SnMo4V [Cmmm] by mBEEF (remark: doubtful: it includes the strain energy of another functional's geometry) -> alloy formation enthalpy from the Cmmm parent compounds Mo5Sn and V5Sn -32.82 meV atom⁻¹